First-principles data

crystal, case, theory, remark, Gibbs free energy of reaction at 25 °C [kJ/mol]
aqueous reaction with reactants SiH2(NH2)(SiH3) and H2O2 and products SiH2(NH2)(OSiH3) and H2O, "undissociated molecules at 1 mol/L in pure water, no explicit solvent", LC-ωPBE-D3(BJ)/SMD//B3LYP-D4, checked against only a few measurements, -522.8